Simulation summary

| Compound | Case | Method | Remark | Result |
|---|---|---|---|---|
| α-cristobalite SiO2(101) with 4.9 single silanols per nm² | reaction O-SiHMe2* + O3 → O-SiHMe(OOOMe)* (oxidant's insertion; following O-H* + SiH2Me2 → O-SiHMe2* + H2; the grafted Si is bonded to one O of the surface), 1.63 nm² cell | HSE06-D3(BJ)//r²SCAN+rVV10 | not checked against measurements | adsorption energy before reaction (negative if bound) -0.27 eV; E(product, best site found) − E(separated reactants) -3.11 eV |
| Ge(100)-(2×1), with one SH and one H on each dimer, and every SH on the same side of the row | reaction S-H* + Si2Cl6 → S-Si(SiCl3)Cl2* + HCl (first ligand exchange; SiCl3 = trichlorosilyl), 1.28 nm² cell | r²SCAN+rVV10 | not checked against measurements | adsorption energy before reaction (negative if bound) -0.41 eV; E(separated products) − E(separated reactants) 0.22 eV; energy of reaction from isolated reactants to isolated products, at the best site identified 0.01 eV; energy change from separated reactants to products still adsorbed on the surface 0.12 eV; desorption energy of the gas-phase product 0.11 eV |
| β-Si3N4(0001) surface with 6.0 NH2 and 6.0 NH groups per nm² | etch step (*N)SiF3 + CF4(g) → *N(CF3) + SiF4(g) (CF4 breaking the last Si-N back bond; once the site has reacted with 2 HF; the site also has a dative bond), A = 1.50 nm² per surface cell | r²SCAN+rVV10 | not checked against measurements; the reference surface relaxed to a lower form | adsorption energy before reaction (negative if bound) -0.22 eV; energy of reaction between the separated reactants and the separated products -0.31 eV |
| Si(111), with one H on each top Si atom | etch step (*Si)3Si(OCH3) + HCl(g) → (*Si)2SiCl(OCH3) + *SiH (HCl breaking the Si-Si back bond), 1.15 nm² cell | r²SCAN+rVV10 | not checked against measurements | reactant adsorption energy (negative if bound) -0.35 eV; reaction energy ΔE_r (product relative to isolated reactants) -0.14 eV |